r²SCAN run on NbTa11 in Cmmm finished: unit-cell parameter a = 4.668 Å, b-axis lattice constant = 14.01 Å, c-axis lattice parameter = 6.623 Å, theoretical density = 15.97 g/cc, average distance from each atom to its closest neighbor = 2.853 Å, minimum distance between any two atoms = 2.849 Å
r2SCAN+D3(BJ) run on stibioclaudetite (AsO3Sb) in P2_1/c, lead incorporated on the antimony sublattice, 1-in-8 replacement finished: unit-cell parameter a = 4.554 Å, b-axis lattice constant = 12.97 Å, c-axis lattice parameter = 6.766 Å, mean distance between the dopant and its 3 nearest neighbours = 2.346 Å, relative change in volume per atom = -0.801 %
r²SCAN run on AuPd2SbSn in P3m1, gallium incorporated on the tin sublattice, 1-in-6 replacement finished: unit-cell parameter a = 4.459 Å, c-axis lattice parameter = 5.675 Å, mean distance between the dopant and its 6 nearest neighbours = 2.603 Å, relative change in volume per atom = -1.502 %
r²SCAN run on CaO4Sr3 in Pm-3m finished: unit-cell parameter a = 5.082 Å